Ti3Si (space group Cmcm), Al substituting for Si, 1 in 8 by HSE -> energy of substitution 0.80 eV
rhombohedral Cd1 Se3 Te1 Zn3 (space group R3m), Cd-site Ag (AgCd), 1/4 substitution by r²SCAN+D3(BJ) -> energy of substitution 1.75 eV